{"formula": "Rb2CuF5", "sg": "P4/mmm", "case": "(100) surface, slab: large", "xc": "r2SCAN", "r2SCAN-calculated oxygen adsorption energy ΔE_O [eV]": 4.488}
{"formula": "monoclinic Ru-Ir compound Ru3Ir7 (11-2)", "sg": "C2/m", "xc": "r2SCAN", "r2SCAN-calculated oxygen adsorption energy ΔE_O [eV]": 0.04, "r²SCAN adsorption energy of CO [eV]": -2.19, "E_ads(O) − E_ads(CO) (r²SCAN) [eV]": 2.232}
{"formula": "tetragonal titanium copper antimonide Ti2CuSb3 (001)", "sg": "P-4m2", "case": "slab: large", "xc": "r2SCAN", "r2SCAN-calculated oxygen adsorption energy ΔE_O [eV]": -0.811}
{"formula": "YAg2Zn3", "sg": "P6/mmm", "xc": "r2SCAN", "remark": "−1.87 eV and −2.95 eV on other faces", "r2SCAN-calculated oxygen adsorption energy ΔE_O [eV]": -2.405}
{"formula": "rock-salt NiO (100)", "xc": "r2SCAN", "r2SCAN-calculated oxygen adsorption energy ΔE_O [eV]": 3.13, "r2SCAN-calculated chlorine adsorption energy ΔE_Cl [eV]": 0.34, "E_ads(O) − E_ads(Cl) (r2SCAN) [eV]": 2.79}
{"formula": "tetragonal zirconium tantalum nitride ZrTa2N (001)", "sg": "P4/nmm", "xc": "r2SCAN", "r2SCAN-calculated oxygen adsorption energy ΔE_O [eV]": -0.715}
{"formula": "rhombohedral iron germanide Fe5Ge2 (10-17)", "sg": "R-3m", "case": "slab: large", "xc": "r2SCAN", "r2SCAN-calculated oxygen adsorption energy ΔE_O [eV]": -1.085}
{"formula": "KNi4Sb2", "sg": "R-3m", "case": "(0001) surface", "xc": "r2SCAN", "r2SCAN-calculated oxygen adsorption energy ΔE_O [eV]": 0.20}
{"formula": "Heusler Co2HfGa (110)", "xc": "r2SCAN", "r2SCAN-calculated oxygen adsorption energy ΔE_O [eV]": -2.28, "r2SCAN-calculated carbon adsorption energy ΔE_C [eV]": 1.11, "E_ads(C) − E_ads(O) (r2SCAN) [eV]": 3.395}
{"formula": "orthorhombic Co-Ru-Ga compound Co3RuGa4 (001)", "sg": "Pmmm", "xc": "r2SCAN", "r2SCAN-calculated oxygen adsorption energy ΔE_O [eV]": -0.026}
{"formula": "tetragonal palladium tin antimonide Pd7SnSb2 (118)", "sg": "I4/mmm", "xc": "r2SCAN", "r2SCAN-calculated oxygen adsorption energy ΔE_O [eV]": 1.243, "r²SCAN adsorption energy of OOH [eV]": 3.68, "E_ads(O) − E_ads(OOH) (r²SCAN) [eV]": -2.43}
{"formula": "cubic Zr-Tc-Co compound Zr2TcCo (110)", "sg": "Fm-3m", "xc": "r2SCAN", "r2SCAN-calculated oxygen adsorption energy ΔE_O [eV]": -2.58, "r2SCAN-calculated carbon adsorption energy ΔE_C [eV]": 0.80, "E_ads(C) − E_ads(O) (r2SCAN) [eV]": 3.382}
{"formula": "orthorhombic Nb-Pt compound Nb2Pt3 (015)", "sg": "Immm", "case": "slab: large", "xc": "r2SCAN", "r2SCAN-calculated oxygen adsorption energy ΔE_O [eV]": -2.18}
{"formula": "cubic Ta-Al compound Ta7Al (110)", "sg": "Im-3m", "case": "slab: large", "xc": "r2SCAN", "r2SCAN-calculated oxygen adsorption energy ΔE_O [eV]": -2.998}
{"formula": "orthorhombic Hf3GeN (130)", "sg": "Cmcm", "xc": "r2SCAN", "r2SCAN-calculated oxygen adsorption energy ΔE_O [eV]": -3.488}
{"formula": "orthorhombic tungsten cobalt boride W3CoB3 (130)", "sg": "Cmcm", "xc": "r2SCAN", "r2SCAN-calculated oxygen adsorption energy ΔE_O [eV]": -1.739}
{"formula": "cubic iron platinum nitride Fe7PtN2 (100)", "sg": "Fm-3m", "xc": "r2SCAN", "r2SCAN-calculated oxygen adsorption energy ΔE_O [eV]": -1.334}
{"formula": "hexagonal Mg-Hf compound Mg5Hf3 (0001)", "sg": "P-6m2", "case": "slab: large", "xc": "r2SCAN", "r2SCAN-calculated oxygen adsorption energy ΔE_O [eV]": -2.029}
{"formula": "B2 YRh (110)", "sg": "Pm-3m", "xc": "r2SCAN", "r2SCAN-calculated oxygen adsorption energy ΔE_O [eV]": -2.04, "r2SCAN-calculated carbon adsorption energy ΔE_C [eV]": 1.54, "E_ads(C) − E_ads(O) (r2SCAN) [eV]": 3.581}
{"formula": "orthorhombic Mn-Fe compound MnFe (100)", "sg": "Pmma", "xc": "r2SCAN", "r2SCAN-calculated oxygen adsorption energy ΔE_O [eV]": -1.36, "r2SCAN-calculated nitrogen adsorption energy ΔE_N [eV]": -1.10, "E_ads(N) − E_ads(O) (r2SCAN) [eV]": 0.26}
{"formula": "cubic Nb-Mn-Co compound NbMnCo4 (111)", "sg": "F-43m", "xc": "r2SCAN", "r2SCAN-calculated oxygen adsorption energy ΔE_O [eV]": -1.709}
{"formula": "orthorhombic titanium molybdenum nitride TiMoN2 (001)", "sg": "Pmmn", "xc": "r2SCAN", "r2SCAN-calculated oxygen adsorption energy ΔE_O [eV]": -1.36, "r2SCAN-calculated nitrogen adsorption energy ΔE_N [eV]": -0.92, "E_ads(N) − E_ads(O) (r2SCAN) [eV]": 0.444}
{"formula": "orthorhombic Pd-In compound Pd2In (013)", "sg": "Pnma", "xc": "r2SCAN", "r2SCAN-calculated oxygen adsorption energy ΔE_O [eV]": 1.06}
{"formula": "monoclinic palladium telluride Pd9Te4 (110)", "sg": "P21/c", "xc": "r2SCAN", "r2SCAN-calculated oxygen adsorption energy ΔE_O [eV]": 2.21, "r²SCAN adsorption energy of CO [eV]": -0.57, "E_ads(O) − E_ads(CO) (r²SCAN) [eV]": 2.78}